formula & case & method & remark & result \\
\hline
polar orthorhombic (Pca21) HfO2 with Sn on 6.25% of the cation sites & (001) film at +2% biaxial strain, one quasi-random Hf30Sn2O64 cell & r2SCAN+rVV10 & - & volume per cation 34.13 Å^3; mean polar shift of the anions from ideal fluorite positions 0.250 Å; (σ$_{xx}$ + σ$_{yy}$)/2 with z along the plane normal, tensile positive 8.0 GPa \\
aqueous species Ru(NH$_{2}$OH)$_{2}$(H$_{2}$O)$_{4}$²⁺ & octahedral, singlet, ligand bound by 2 amine N, protonated at O on N ×2; ligand, in any protonation state: hydroxylamine & B3LYP-D4/C-PCM with no outer waters & - & oxygen–hydrogen bond length for the most positive hydrogen 0.973 Å; zero-point energy 496.3 kJ mol⁻¹; co-ordination number of the ruthenium centre 6 \\
bare Ru(0001) & reaction Hf(NO3)4 → Hf(NO3)4* (between the inhibitors) at a full inhibitor layer of acetylacetone (enol) (bound by Hacac → C5H7O2* + ½ H2; 2.5 per nm²), 1.57 nm² cell, gas at 10 Pa & transition-state theory on r2SCAN+rVV10 & not checked against measurements; from a constrained structure, not a true saddle; the adsorbed precursor is ionized, so this holds only at about one per cell; the inhibitors move aside, over an unknown barrier; the top may be a constrained point on the way into the layer; with estimated vibrations & log10 of the first-order pre-exponential factor for reaction of the adsorbed species in s⁻¹ at 250 °C 12.1; common logarithm of the forward reaction rate coefficient (per second, from the adsorbed state) at 250 °C 5.3 \\
bare W(110) surface & Cl atom (bonded to 3 W of the surface; one of 2 alike) of reacted TiCl4 (split into Cl2Ti (on W) and 2 × Cl (on W)), adsorbed at a surface density of 0.88 × 10¹⁴ per cm² & RPBE ΔSCF on r2SCAN+rVV10 geometries & its lab check passed, but had no case like this; other products may be lower & Fermi-referenced Cl 2p3/2 XPS binding energy calibrated to a single measured peak 199.64 eV \\
aqueous reaction of OH⁻ and N(CH$_{3}$)$_{4}$⁺ with Si(NHSiH$_{3}$)$_{2}$F-NHSiH$_{3}$ (a model cluster for Si3N4) that breaks the Si–N bond & 3 extra explicit H2O, [preassociated etchant] = 1 M, associative mechanism & PBE0-D3(BJ)/SMD//B3LYP-D4 & this method missed its lab check; in ωB97M-V/SMD it lies below a neighboring minimum, so is no barrier from that side & Gibbs free energy of the second transition state (H transfer) relative to the separated reactants at 25 °C 10.5 kJ mol⁻¹ \\
pristine Cu(111) & reaction Hf(MeCp)2Me(OMe) → Hf(MeCp)2(OMe)* + Me* (Hf(MeCp)2Me(OMe) = methoxo(methyl)bis(methylcyclopentadienyl)hafnium) at a full inhibitor layer of acetylacetone (enol) (bound by Hacac → C5H7O2* + ½ H2; 2.7 per nm²), less one molecule per cell,, 1.48 nm² periodic slab model & optB88-vdW//r2SCAN+rVV10 & not checked against measurements; the inhibitors move aside, over an unknown barrier & final-state energy with products adsorbed, relative to reactants at infinite separation -0.48 eV \\
a-TiO$_{2}$ with chemisorbed Ru(CO)$_{3}$(tmm·H) (OH: 4.1 nm⁻², bound through O, formed from Ru(tmm)(CO)$_{3}$ + O-H*) & reaction Ru(CO)3(tmm·H)* + H2 → RuH(CO)3(tmm·H)* + H* (with that H on an atom that held the fragment, and then RuC7H8O3 leaves to the gas), 1.46 nm² periodic slab model & optB88-vdW//r2SCAN+rVV10 & not checked against measurements; a lower path may exist; one patch of a glass that a learned potential made & activation barrier relative to the adsorbed state 1.18 eV; apparent barrier (transition state vs. separated reactants) 1.08 eV \\
OH-terminated α-cristobalite SiO$_{2}$(101) with 4.9 single Si-OH groups per nm² & band of the Mo-O stretch of O bonded to Mo and Si (mixed with the Si-O stretch of O bonded to Mo and Si; one mode per cell) at the reacting site after the step O-MoCl4* + NH3 → O-MoCl3(NH2)* + HCl (earlier: MoCl5 binds at O-H and loses Cl as HCl), slab model with a cell area of 1.6 nm² & r2SCAN+rVV10 & such values missed their lab check in r2SCAN+rVV10; the product may have lower forms & harmonic frequency 970 cm⁻¹; harmonic band position after H → D exchange 969 cm⁻¹ \\